First-principles data

Formula & Space group & Theory & Density of states within about 0.4 eV of the Fermi level [states/eV per atom] \\
\hline
LaZnAl & Imm2 & PBEsol & 0.603 \\